{"compound": "tetragonal HfTaCd", "space_group": "P4/nmm", "method": "HSE12", "theoretical bandgap energy [eV]": 0.00}
{"compound": "tetragonal Cd4Zn2Al", "space_group": "I4/mmm", "method": "MACE-MPA-0 (machine-learned potential)", "remark": "doubtful: it relaxed to a cell whose proportions differ from the given one's by over 8%; without LO-TO splitting", "top zone-centre optical mode [cm⁻¹]": 223}